1. native cobalt oxide, modelled as wurtzite CoO(0001) with 5.7 bridging OH/nm², H2O adsorbed on a full inhibitor layer of ethanol (bound by EtOH + OH* → C2H5O* + H2O; 5.7 per nm²), 1.40 nm² supercell: r2SCAN+rVV10 (remark: includes a rearrangement of the surface; the reference surface relaxed to a lower form) adsorption-induced dipole moment per cell, positive if its positive end points away from the surface -0.18 e Å, zero-point correction to the adsorption energy, ΔE_ZPE 0.13 eV, entropy change on adsorption (harmonic approximation, 250 °C, 1 bar) -172 J/(mol K)
2. dried amorphous SiO2, with strained, exposed Si and 1.4 free OH per nm², bis(ethylbenzene)molybdenum adsorbed, 1.45 nm² cell: r2SCAN+rVV10 (remark: one patch of a glass that a learned potential made; the slab has a lower form) adsorption-induced dipole moment per cell, positive if its positive end points away from the surface 0.91 e Å, zero-point correction to the adsorption energy, ΔE_ZPE 0.10 eV, entropy change on adsorption (harmonic approximation, 250 °C, 1 bar) -212 J/(mol K)
3. aminated monoclinic HfO2(001), with 3.8 bridging NH2 and 3.8 bridging OH per nm², bis(ethylcyclopentadienyl)ruthenium adsorbed, 1.06 nm² cell: r2SCAN+rVV10 (remark: crowded by its periodic images; the slab has a lower form) adsorption-induced dipole moment per cell, positive if its positive end points away from the surface 0.03 e Å, zero-point correction to the adsorption energy, ΔE_ZPE 0.02 eV, entropy change on adsorption (harmonic approximation, 250 °C, 1 bar) -191 J/(mol K)
4. TiN(111) covered by a complete O layer continuing the N sublattice, with H on one third of the O atoms, (benzene)(1,3-cyclohexadiene)ruthenium adsorbed, 0.93 nm² supercell: r2SCAN+rVV10 adsorption-induced dipole moment per cell, positive if its positive end points away from the surface -0.01 e Å, adsorption-induced change in work function, ΔW 0.02 eV, zero-point correction to the adsorption energy, ΔE_ZPE 0.03 eV, entropy change on adsorption (harmonic approximation, 250 °C, 1 bar) -183 J/(mol K)
5. bare (0001) face of cobalt, tetraisopropoxohafnium adsorbed, 1.47 nm² supercell: r2SCAN+rVV10 adsorption-induced dipole moment per cell, positive if its positive end points away from the surface 1.03 e Å, adsorption-induced change in work function, ΔW -1.26 eV, zero-point correction to the adsorption energy, ΔE_ZPE -0.01 eV, entropy change on adsorption (harmonic approximation, 250 °C, 1 bar) -266 J/(mol K)
6. NH2/H-terminated Si(100)-(2×1) (one of each per dimer, all NH2 on the same side of the dimer row), MoO2Cl2 adsorbed, 1.18 nm² supercell: r2SCAN+rVV10 adsorption-induced dipole moment per cell, positive if its positive end points away from the surface -0.75 e Å, zero-point correction to the adsorption energy, ΔE_ZPE 0.10 eV, entropy change on adsorption (harmonic approximation, 250 °C, 1 bar) -208 J/(mol K)
7. amorphous Si3N4 with 4.3 NH2 and 4.3 NH per nm², carrying the product of Mo(MeCp)(CO)2(NO) → Mo(MeCp)(CO)(NO)* + CO, H2 adsorbed, 1.16 nm² cell: r2SCAN+rVV10 (remark: one patch of a glass that a learned potential made; the reference surface relaxed to a lower form; the slab has a lower form) adsorption-induced dipole moment per cell, positive if its positive end points away from the surface 0.02 e Å, zero-point correction to the adsorption energy, ΔE_ZPE 0.08 eV
8. amorphous MoO3 with 4.1 OH per nm² (a model of molybdenum's native oxide), H2O adsorbed on a full inhibitor layer of acetic acid (bound by AcOH + OH* → C2H3O2* + H2O; 4.1 per nm²), 1.46 nm² cell: r2SCAN+rVV10 (remark: one patch of a glass that a learned potential made) adsorption-induced dipole moment per cell, positive if its positive end points away from the surface -0.37 e Å, zero-point correction to the adsorption energy, ΔE_ZPE 0.08 eV, entropy change on adsorption (harmonic approximation, 250 °C, 1 bar) -125 J/(mol K)
9. disordered RuO2 layer on Ru(0001), with 3.8 OH per nm² (a model of ruthenium's native oxide), carrying the product of O-H* + Mo(NMe2)4 → O-Mo(NMe2)3* + HNMe2, H2 adsorbed, 1.57 nm² supercell: r2SCAN+rVV10 (remark: one patch of a glass that a learned potential made; the precursor's own reaction is doubtful) adsorption-induced dipole moment per cell, positive if its positive end points away from the surface -0.04 e Å, adsorption-induced change in work function, ΔW 0.05 eV, zero-point correction to the adsorption energy, ΔE_ZPE 0.05 eV, entropy change on adsorption (harmonic approximation, 250 °C, 1 bar) -67 J/(mol K)
10. bare (10-10) face of ruthenium, MoF6 adsorbed, 0.92 nm² supercell: r2SCAN+rVV10 (remark: r2SCAN+rVV10's magnetism here may be an artefact) adsorption-induced dipole moment per cell, positive if its positive end points away from the surface -0.74 e Å, adsorption-induced change in work function, ΔW 1.47 eV, zero-point correction to the adsorption energy, ΔE_ZPE 0.01 eV, entropy change on adsorption (harmonic approximation, 250 °C, 1 bar) -184 J/(mol K)